DFT results

Task: estimate the PET-OMAD-S (machine-learned potential) result for MgTlH3 (space group Pm-3m, #221) (biaxial ε∥ = +3%, (110) plane).
Answer: strain energy per atom 5.182 meV atom⁻¹ and half-trace of the in-plane stress tensor (compression negative) 2.183 GPa

Q: What does DFT-PBE give for SiGe (space group Pmma, #51) (applied [010]–[100] shear of +1.8%)?
A: The strain energy per atom is 0.926 meV atom⁻¹ and the shear stress σs is 0.750 GPa.

Task: estimate the PBE+D3(BJ) result for NbW3S7Se (space group Pm, #6) (biaxially strained by +2% in the (001) plane, cell otherwise fixed).
Answer: strain energy per atom 11.66 meV atom⁻¹ and half-trace of the in-plane stress tensor (compression negative) 5.116 GPa

Task: estimate the SevenNet-l3i5+D3(BJ) (machine-learned potential) result for TaNbO5 (space group C2/m, #12) (uniaxially strained by -2.4% along [010]).
Answer: strain energy per atom 9.338 meV atom⁻¹ and uniaxial stress (+ tensile, − compressive) -7.030 GPa

Task: estimate the MACE-MPA-0 (machine-learned potential) result for a freestanding sheet of lanthanum dibromide (LaBr2) (+4% equibiaxial in-plane strain).
Answer: strain energy per atom 15.55 meV atom⁻¹ and avg. in-plane σ2D (tension > 0) 1.209 N/m

Task: estimate the DFT-PBEsol result for MgZnO2 (space group R-3m, #166) (uniaxially strained by -1.6% along [1-100]).
Answer: strain energy per atom 2.020 meV atom⁻¹ and uniaxial stress (+ tensile, − compressive) -4.084 GPa

Q: What does DFT-PBEsol give for Ba2TiSnO6 (space group P4/mmm, #123) (biaxial ε∥ = +2%, (110) plane)?
A: The strain energy per atom is 9.723 meV atom⁻¹ and the half-trace of the in-plane stress tensor (compression negative) is 5.927 GPa.

Q: What does DFT-PBEsol give for CrPtO2 (space group C2/m) (+2% biaxial strain in the (010) plane)?
A: The strain energy per atom is 12.68 meV atom⁻¹ and the half-trace of the in-plane stress tensor (compression negative) is 9.370 GPa.